DFT results

Q: What does phonons alone in PBEsol, at 300 K give for TiP-type ZrAs in P63/mmc?
A: The electron λ_mfp(300 K) is 9.7 nm.

Task: estimate the r2SCAN meta-GGA result for discandium carbide (Sc2C) in R-3m, rhombohedral (remark: the magnetic order is undecided).
Answer: net spin moment 0.1 μB per atom

Task: estimate the r²SCAN+rVV10 result for cadmium diphosphide (CdP2) in Pna21, orthorhombic.
Answer: incompressibility 65 GPa

Task: estimate the r²SCAN, for the best-conducting or the mean polarisation result for Ti5NbC3 (titanium niobium carbide) in C2/m, monoclinic (wavelength: 633, thickness: 10) (remark: above a zero of ε1 at 0.42 eV that is too damped to count).
Answer: lowest plasmon resonance energy (max-conductivity or avg. polarization) 18.04 eV

Q: What does Boltzmann equation in the hybrid HSE06 give for Mg3SeS2 in P-3m1, trigonal (temperature: 300)?
A: The direction-averaged lattice thermal conductivity κ_lat at room temperature from the HSE06 phonon BTE is 5.12 W/(m·K), the lowest directional lattice thermal conductivity at room temperature from the Boltzmann transport equation with HSE06 is 4.69 W/(m·K), the κL anisotropy (max/min) at room temperature from the HSE06 phonon BTE is 1.14, the mode-averaged phonon linewidth normalized by frequency at room temperature with the HSE06 hybrid functional is 2.1 % and the κC/(κP + κC) at room temperature (phonon BTE, HSE06) is 6.07 %.

Task: estimate the r²SCAN's bands fitted to HSE06's (with spin-orbit coupling) result for Zn5SeS4 in I-4 (temperature: 900, bands: hse06, carriers: electrons, doping: 19).
Answer: SOC-included HSE06 gap of the input bands 3.00 eV

Task: estimate the r2SCAN meta-GGA result for LaNb2O6 (lanthanum niobium oxide) in C2/m, monoclinic.
Answer: formation energy from the elements -3.1 eV per atom

Task: estimate the Boltzmann equation in the hybrid HSE06 result for AlMoO3 in C2/c (temperature: 300).
Answer: phonon ⟨Γ/ω⟩ at room temperature (HSE06, BTE) 0.70 % and κC/(κP + κC) at room temperature (phonon BTE, HSE06) 1.64 %

Task: estimate the HSE06+D3 result for Cu2ZnIn2S5 (copper zinc indium sulfide) in Cm, monoclinic.
Answer: volume 20 Å³ per atom

Task: estimate the HSE06 hybrid DFT result for BaDy2S4 (barium dysprosium sulfide) in I41/amd, tetragonal.
Answer: volume 28 Å³ per atom

Q: What does HSE06 hybrid DFT give for TiSnO4 (titanium tin oxide) in I41md, tetragonal?
A: The calculated direct band gap is 3.45 eV.

Q: What does r2SCAN meta-GGA give for Sc4In2O9 (scandium indium oxide) in P-3c1, trigonal?
A: The D_calc is 5.09 g/cm³, the formation energy ΔEcp relative to the most competing phases is 39 meV atom⁻¹ and the cohesive energy Ec is 6.25 eV per atom.

Task: estimate the r2SCAN meta-GGA result for the (110) surface of B3 aluminum antimonide.
Answer: surface energy γ 0.7 J/m2

Task: estimate the r2SCAN meta-GGA result for Ca3Ir2Ge3 (calcium iridium germanide) in Cmcm, orthorhombic.
Answer: D_calc 7.26 g/cm³, formation energy ΔEcp relative to the most competing phases 15 meV atom⁻¹, cohesive energy Ec 4.75 eV per atom and total DOS at the Fermi energy 0.41 per eV per atom

Q: What does r2SCAN meta-GGA give for UHf4C5 (uranium hafnium carbide) in R-3m, rhombohedral?
A: The formation energy from the elements is -0.9 eV per atom.

Task: estimate the HSE06 hybrid DFT result for KLiS (potassium lithium sulfide) in P4/nmm, tetragonal.
Answer: calculated direct band gap 4.19 eV